{"formula": "Fe2Ir5Si", "sg": "#55", "xc": "MACE-MPA-0 (machine-learned potential)", "remark": "not the ground state", "lowest q = 0 optical phonon frequency ν_opt (minus sign if imaginary) [1/cm]": 45.29}
{"formula": "AlB2", "sg": "#191", "xc": "PBEsol", "lowest q = 0 optical phonon frequency ν_opt (minus sign if imaginary) [1/cm]": 297.1}
{"formula": "Cr3As2O8", "sg": "P-1", "xc": "PBEsol", "remark": "not the ground state", "lowest q = 0 optical phonon frequency ν_opt (minus sign if imaginary) [1/cm]": 98.01}
{"formula": "PtCu5", "sg": "#10", "xc": "EAM (force field)", "lowest q = 0 optical phonon frequency ν_opt (minus sign if imaginary) [1/cm]": 76.00}
{"formula": "LuPt5As", "sg": "#123", "xc": "PET-OMat-S (machine-learned potential)", "lowest q = 0 optical phonon frequency ν_opt (minus sign if imaginary) [1/cm]": 76.25}
{"formula": "CoRhAl6", "sg": "#160", "xc": "SevenNet-0 (machine-learned potential)", "lowest q = 0 optical phonon frequency ν_opt (minus sign if imaginary) [1/cm]": 45.45}
{"formula": "Hg4SrAs2", "sg": "#166", "xc": "PET-MAD-S 1.6 (machine-learned potential)", "lowest q = 0 optical phonon frequency ν_opt (minus sign if imaginary) [1/cm]": 33.44}
{"formula": "FeCoAl", "sg": "#156", "xc": "PET-OMat-S (machine-learned potential)", "lowest q = 0 optical phonon frequency ν_opt (minus sign if imaginary) [1/cm]": 196.7}
{"formula": "C22H15I2O6P", "sg": "#1", "xc": "SevenNet-0+D3(BJ) (machine-learned potential)", "lowest q = 0 optical phonon frequency ν_opt (minus sign if imaginary) [1/cm]": 24.25}
{"formula": "TiTlBr6", "sg": "#148", "xc": "PBEsol", "lowest q = 0 optical phonon frequency ν_opt (minus sign if imaginary) [1/cm]": 31.41}
{"formula": "Fe3Co3Pt4", "sg": "#156", "xc": "EAM (force field)", "lowest q = 0 optical phonon frequency ν_opt (minus sign if imaginary) [1/cm]": 28.00}
{"formula": "CaSbO3", "sg": "#12", "xc": "PBEsol", "lowest q = 0 optical phonon frequency ν_opt (minus sign if imaginary) [1/cm]": 16.15, "mean high-frequency relative permittivity": 5.992, "long-wavelength refractive index n∞ averaged over polarisation directions": 2.448}
{"formula": "Ag2CuSn2", "sg": "#107", "xc": "PBEsol", "lowest q = 0 optical phonon frequency ν_opt (minus sign if imaginary) [1/cm]": 31.98}
{"formula": "Hf4Zn2Sn5", "sg": "P2/m", "xc": "SevenNet-l3i5 (machine-learned potential)", "lowest q = 0 optical phonon frequency ν_opt (minus sign if imaginary) [1/cm]": 24.07}
{"formula": "CaIr2Pb7", "sg": "I4/mmm", "xc": "HSE06", "lowest q = 0 optical phonon frequency ν_opt (minus sign if imaginary) [1/cm]": 29.47}
{"formula": "Pd7Cu", "sg": "I4/mmm", "xc": "GFN1-xTB (tight binding)", "lowest q = 0 optical phonon frequency ν_opt (minus sign if imaginary) [1/cm]": 76.07}
{"formula": "Ag2Al2S3Te", "sg": "#5", "xc": "PBEsol", "lowest q = 0 optical phonon frequency ν_opt (minus sign if imaginary) [1/cm]": 25.16}
{"formula": "Cd2AlIn3Se8", "sg": "#166", "xc": "PBEsol", "lowest q = 0 optical phonon frequency ν_opt (minus sign if imaginary) [1/cm]": 36.48}
{"formula": "C11H7AuIN", "sg": "#2", "case": "under 4 GPa pressure", "xc": "r2SCAN+D3(BJ)", "lowest q = 0 optical phonon frequency ν_opt (minus sign if imaginary) [1/cm]": 29.41}
{"formula": "Ba3CaHf2Se8", "sg": "P-3m1", "xc": "SevenNet-l3i5 (machine-learned potential)", "lowest q = 0 optical phonon frequency ν_opt (minus sign if imaginary) [1/cm]": -48.59}
{"formula": "K2MgCoH6", "sg": "#164", "xc": "HSE06", "lowest q = 0 optical phonon frequency ν_opt (minus sign if imaginary) [1/cm]": 93.61}
{"formula": "Cd3BN3", "sg": "#123", "xc": "SevenNet-l3i5 (machine-learned potential)", "lowest q = 0 optical phonon frequency ν_opt (minus sign if imaginary) [1/cm]": 48.40}
{"formula": "GeBi2S4", "sg": "#119", "xc": "PBEsol", "lowest q = 0 optical phonon frequency ν_opt (minus sign if imaginary) [1/cm]": -125.8}
{"formula": "CuTa4W5", "sg": "#123", "xc": "PET-OMAD-S (machine-learned potential)", "lowest q = 0 optical phonon frequency ν_opt (minus sign if imaginary) [1/cm]": 44.01}
{"formula": "LaInH6", "sg": "#166", "xc": "HSE06", "lowest q = 0 optical phonon frequency ν_opt (minus sign if imaginary) [1/cm]": -351.7}
{"formula": "NbRu4Mo5", "sg": "P4/mmm", "xc": "PET-OMat-S (machine-learned potential)", "lowest q = 0 optical phonon frequency ν_opt (minus sign if imaginary) [1/cm]": 20.45}
{"formula": "Hf3Ta2TiN6", "sg": "#156", "xc": "MACE-MPA-0 (machine-learned potential)", "lowest q = 0 optical phonon frequency ν_opt (minus sign if imaginary) [1/cm]": 58.63}
{"formula": "Hf4Ru5Ga", "sg": "#123", "xc": "PBEsol", "lowest q = 0 optical phonon frequency ν_opt (minus sign if imaginary) [1/cm]": 49.62}
{"formula": "CuPt-ordered Ga2PAs", "sg": "#160", "case": "under 1 GPa pressure", "xc": "PBEsol", "lowest q = 0 optical phonon frequency ν_opt (minus sign if imaginary) [1/cm]": 66.10}
{"formula": "Ta7Pd", "sg": "#200", "xc": "PBEsol", "lowest q = 0 optical phonon frequency ν_opt (minus sign if imaginary) [1/cm]": 92.68}
{"formula": "Zr2V3Mo2", "sg": "#166", "xc": "PBEsol", "lowest q = 0 optical phonon frequency ν_opt (minus sign if imaginary) [1/cm]": 91.16}
{"formula": "SrIn3", "sg": "#221", "xc": "WC", "lowest q = 0 optical phonon frequency ν_opt (minus sign if imaginary) [1/cm]": 58.18}